Calculated properties

Compound; Case; Method; Remark; Decadic logarithm of the uptake rate ratio r(Cu(111))/r(SiOCH) at 250 °C; Decadic logarithm of the uptake rate ratio r(Cu(111))/r(SiOCH) at 350 °C
bare Cu(111) versus methylated amorphous SiO2 (a model of SiOCH), with 2.8 Si-CH3 and 1.4 OH per nm²; "initial uptake of bis(ethylcyclopentadienyl)ruthenium after the inhibitor pyridine (100 Pa; a full layer wherever it stays), precursor at 10 Pa"; transition-state theory on r²SCAN+rVV10 (no better than guessing on published processes); "this method missed its lab check on sticking probabilities; first steps on ideal surfaces, not a film's selectivity; one patch of a glass that a learned potential made; the slab may have a lower form; this approach missed its lab check on selectivity; uptake on Cu(111) is rough; uptake on SiOCH may be too high"; -3.5; 12.6